Computed values

antipolar orthorhombic (Pbca) HfO2 with Sn on 3.12% of the cation sites and uncompensated vacancies on 3.12% of the O sites, stress-free, one quasi-random Hf31SnO62 cell
functional: r²SCAN+rVV10
mean Bader charge of Sn: 0.53 e
mean Bader charge of Hf: 2.71 e
mean Bader charge of O: -1.36 e